Calculations on aqueous Zr-O scission with F⁻ as the etching species (Zr(OH)3-OZr(OH)3 cluster for ZrO2) (6 additional explicit waters, etchant concentration 1 mol/L, via initial coordination of the entering group to the metal) with LC-ωPBE-D3(BJ)/SMD//B3LYP-D4 (remark: this method missed its lab check; the change with temperature is unreliable; the metal has fewer neighbors than in many solids, so may react far more easily than its film; the metal may hold too few waters; ωB97M-V's barriers on metals are below measured ones; forms with a further bridge, which can be much lower, were left out) yield a log10 of the Eyring rate constant per bond (s⁻¹) at 80 °C and 1 M etchant of 4.6.
Calculations on a tin-on-gallium substitution neighboring a lithium-on-gallium substitution in wurtzite gallium nitride (charge 0, spin 1/2, about C1 symmetry, nucleus: Sn with 4 N at 2.00 to 2.08 Å, part of the defect, 4.67 Å from the atom with the most spin) with HSE06 (remark: the isotropic part lacks core polarization) yield a smallest-magnitude ¹¹⁹Sn A-tensor principal component of 8.02 MHz, a ¹¹⁹Sn HFC tensor principal value (second largest in magnitude) of 10.2 MHz and a largest-magnitude principal value of the ¹¹⁹Sn hyperfine tensor of 10.6 MHz.
Calculations on an oxygen interstitial neighboring a boron-on-silicon substitution in 4H-silicon carbide (4H polytype, charge 0, C1 but nearly Cs symmetry, local vibrational mode: the 3rd highest of 3) with r²SCAN (remark: may lie within the host's longitudinal optical band) yield a Δω_harm (¹¹B→¹⁰B at defect B) of 7.4 cm^-1, an isotopic shift in harmonic frequency when the defect's ¹⁶O is replaced by ¹⁸O of -9.4 cm^-1 and an isotopic shift Δω in the harmonic approximation (¹³C relative to ¹²C at a site 1.45 Å from the O of the defect) of -12.4 cm^-1.
Calculations on the gas-phase oxidative addition Rh(hfac)(CO)2 + SiH2Cl2 → RhH(SiHCl2)(hfac)(CO)2 (hfac: hexafluoroacetylacetonate) with transition-state theory with Eckart tunneling on ωB97M-V//ωB97X-D3(BJ) (remark: this method missed its lab check on rates; may be far slower at low pressure) yield a log10 of the per-collision reaction probability at 100 °C in the high-pressure limit of -12.5, a log10 of the per-collision reaction probability at 200 °C in the high-pressure limit of -11.2, a log10 of the per-collision reaction probability at 300 °C in the high-pressure limit of -10.2 and a log10 of the per-collision reaction probability at 400 °C in the high-pressure limit of -9.6.
Calculations on an O atom (neighbours Ga at 1.84 Å (which has 4 O), In at 2.18 Å (6 O), In at 2.20 Å (5 O); 2.19 Å from the defect) at an O vacancy (charge +2; the missing O was bonded to 2 In and 1 Ga; nearest metals In at 2.0 Å, In at 2.1 Å, Ga at 2.4 Å, In at 2.9 Å and Ga at 3.4 Å) in indium gallium oxide (amorphous, 2 In per 1 Ga) (1 eV broadening applied, energy calibrant: measured ZnO peak) with r2SCAN with a full core hole (remark: not checked against measurements; a learned potential made the glass; includes a lasting rearrangement of the glass) yield a σ_peak (O K-edge absorption, 1st of 2 peaks) of 1.17 Mb and an absolute height of the 2nd of 2 peaks in the oxygen K-edge absorption spectrum of 0.76 Mb.
With r2SCAN+rVV10, we obtain for the etch step PF3(g) → F (on 2 Mo) + PF2 (near the surface, with no covalent bond to it) (PF3 breaking its P-F bond) on monolayer MoS2 with one in 16 top-layer S atoms missing (computational cell spanning 1.40 nm² in the surface plane) (remark: charges from the smooth valence density) a QTAIM charge of the reacting Mo atom in the transition state of 1.23 e, a QTAIM charge of the reacting P atom in the transition state of 1.95 e and a QTAIM charge of the reacting F atom in the transition state of -0.74 e.
With r2SCAN-D4//ωB97X-D3(BJ), we obtain for gaseous Co(Me-amd)(C2H5) (Me-amd: N,N'-dimethylacetamidinate) (remark: a ground state's spin is unsure) a ΔE(doublet − quartet) of -6.4 kJ mol⁻¹.
With TASK, we obtain for Ga on Si's site near the interface of SiO2 on the polar faces of Al0.25Ga0.75N (1.2 Å into the amorphous SiO2 from interface 2, the N face, (000-1), of Al0.25Ga0.75N against SiO2, at a site bonded to 1 N + 3 O) (remark: one site in one model; includes a wider rearrangement of the stack; involves a charge at which the stack's own anions bond to each other; the same calculation in HSE06 missed its lab check) an energy of the +1/-1 transition level relative to the valence-band edge of Al0.25Ga0.75N of 0.72 eV.
With LC-ωPBE-D3(BJ)/SMD//B3LYP-D4, we obtain for the aqueous cleavage of the Si-N bond of Si(OPO(OH)2)(OH)2-NHSiH3 (a cluster model of nitride in phosphoric acid) by HF with H3O⁺ (associative mechanism, 3 additional explicit waters, preformed etchant complex at 1 mol/L) (remark: this method missed its lab check) a Gibbs free energy of association of the separated reactants into the reactant complex at 25 °C of -3.7 kJ mol⁻¹.
Calculations on a surface O atom (bonded to H and 2 Hf; accepting an H bond from O; 0.2 Å below the adsorbate-free surface's top heavy atom) beside reacted HCl (split into Cl (on Hf) and H (on O)) on hydroxylated (001) face of monoclinic-phase HfO2 bearing 7.6 bridging OH groups per square nanometer (coverage 0.95 × 10¹⁴ cm⁻²) with HSE06 ΔSCF on r2SCAN+rVV10 geometries (remark: its lab check passed, but had no case like this; other products may be lower) yield a binding energy Eb of the oxygen 1s level with respect to the vacuum level of the surface without adsorbates (calibrated to one measured line) of 537.06 eV and an oxygen 1s core-electron binding energy shift (ΔCEBE) from the same level in the substrate of 1.75 eV.
With harmonic transition-state theory on RPBE//rev-vdW-DF2, we obtain for the decomposition of surface-bound CH3CCH to surface-bound CH3CC and hydrogen adatom on W(110) a log10(k1/s⁻¹), forward step, T = 200 °C of 2.6, a log10(k1/s⁻¹), forward step, T = 300 °C of 4.5, a log10(k1/s⁻¹), forward step, T = 400 °C of 5.9, a log10 of the site-normalized backward rate constant in s⁻¹ at unit coverages, 300 °C of 3.4 and a log10 of the probability of reaction per surface impingement from the gas at 300 °C of 0.0.
With HSE06, we obtain for a hydrogen interstitial neighboring an yttrium-on-aluminum substitution in wurtzite aluminum nitride (charge 0, spin 1/2, about Cs symmetry, nucleus: Al with 4 N at 1.88 to 1.89 Å, 3.9 Å from the atom with the most spin, mean of 2 alike) (remark: this charge is never the stable one; the isotropic part lacks core polarization) a smallest-magnitude principal component of A(²⁷Al) of 25.8 MHz, an intermediate-magnitude principal value of the ²⁷Al hyperfine tensor of 25.9 MHz and a largest-magnitude principal value of the ²⁷Al hyperfine tensor of 36.0 MHz.
With r2SCAN molecular dynamics, we obtain for the recoil ejection of InBr from the surface of Br-modified a-InGaZnO4 (O → 2 Br, 3.4 per nm²), initially bare (outward-normal kick to InBr (3× In-O, 2× In-Br surface bonds, In at −1.86 Å relative to the highest atom), 1.16 nm² cell area, 0 K, one trajectory, 8.879 eV recoil, fragment comprising the kicked atoms and ligands that remained bound to them, less any that dissociated) (remark: a learned potential made the glass) a rise of the leaving fragment at t = 20.04 fs of 0.58 angstrom, a rise of the leaving fragment at t = 38.04 fs of 1.05 angstrom, a rise of the leaving fragment at t = 59.04 fs of 1.53 angstrom, a rise of the leaving fragment at t = 86.04 fs of 2.05 angstrom, a rise of the leaving fragment at t = 116.04 fs of 2.53 angstrom and a rise of the leaving fragment at t = 152.04 fs of 3.01 angstrom.
Calculations on a substitutional hafnium impurity in diamond (carbon) (charge -1, spin 1/2, about D2d symmetry, nucleus: C with 4 C at 1.54 to 1.55 Å, 4.37 Å from the atom with the most spin, mean of 8 alike) with HSE06 yield an A(¹³C) principal value (smallest in magnitude) of 8.07 MHz, a principal ¹³C hyperfine coupling constant of intermediate magnitude of 8.15 MHz, a ¹³C hyperfine tensor eigenvalue with the largest absolute value of 9.39 MHz and a core spin-polarisation contribution to the ¹³C Fermi contact term of -0.17 MHz.
Calculations on an O atom (bonded to 4 In; 3.04 Å from the defect) at interstitial H (charge -1; as H on metal; nearest metals In at 2.0 Å, In at 2.0 Å, Zn at 2.6 Å, Zn at 3.0 Å and Ga at 3.2 Å) in amorphous In-Ga-Zn-O (In:Ga:Zn = 5:1:3) with r²SCAN (remark: such values missed their lab check; a learned potential made the glass; usually not the lowest form at this charge) yield a ¹⁷O quadrupole coupling C_Q (eQV_zz/h) of -2.39 MHz and an EFG tensor asymmetry of 0.79.
With rev-vdW-DF2, we obtain for the decomposition of HN(CH3)2* to N(CH3)2* and H* on the Sc/Si-terminated (010) surface of ScSi indexed with c < a < b (remark: this method missed its lab check) an activation energy (Ea) relative to the adsorbed reactant state of 0.92 eV and an Ea,app (from the gas-phase reactant) of -0.26 eV.